Calculated properties

monoclinic Sr₅Ga₂(100) slab in C2/c, no. 15, thickness t = 9.0 Å
functional: r2SCAN
surface energy: 0.5 J/m²